r2SCAN+rVV10 predicts that a molybdenum disilicide (110)/iron diarsenide (010) stack has a shortest film–substrate distance of 2.35 Å and a potential step due to the interface dipole of -0.77 eV.
r2SCAN+rVV10 predicts that a niobium diboride (10-11)/lanthanum oxychloride (001) stack has a shortest film–substrate distance of 2.70 Å and a potential step due to the interface dipole of 0.57 eV.
r2SCAN+rVV10 predicts that P21/c MoO2(010) on R-3m Ba3V2O8(0001) has a shortest film–substrate distance of 2.85 Å and a potential step due to the interface dipole of 1.26 eV.
r2SCAN+rVV10 gives a zirconium silicon selenide (001)/zinc pyrovanadate (110) stack a shortest film–substrate distance of 2.99 Å and a potential step due to the interface dipole of -0.36 eV.
r2SCAN+rVV10 gives Fm-3m HfN(100) on I-42m Cu2CdSnTe4(001) a shortest film–substrate distance of 2.19 Å and a potential step due to the interface dipole of -2.45 eV.
r2SCAN+rVV10 gives a niobium disilicide (10-10)/NdSF(001) stack a shortest film–substrate distance of 2.66 Å and a potential step due to the interface dipole of -1.32 eV.
r2SCAN+rVV10 predicts that a NdZn(100)/copper antimony disulfide (001) stack has a shortest film–substrate distance of 2.48 Å and a potential step due to the interface dipole of -1.80 eV.
r2SCAN+rVV10 gives a copper diselenide (101)/magnesium germanium arsenide (001) stack a shortest film–substrate distance of 2.38 Å and a potential step due to the interface dipole of 0.00 eV.